Simulation summary

At the r2SCAN+D3(BJ)-ATM level, IrO<sub>4</sub>Rb<sub>4</sub> in I4/m, #87 (remark: not the ground state; doubtful) shows a mean electron effective mass of 3.74 m_e.
According to MS0, LiLuS<sub>2</sub> in I4<sub>1</sub>/amd, #141 has a mean electron effective mass of 0.37 m_e.
According to LDA, Ac<sub>2</sub>Br<sub>2</sub>Si in P-3m1, #164 has a mean electron effective mass of 0.26 m_e.
At the PBEsol level, Ag<sub>2</sub>Al<sub>2</sub>STe<sub>3</sub> in C2, #5 shows a mean electron effective mass of 0.13 m_e.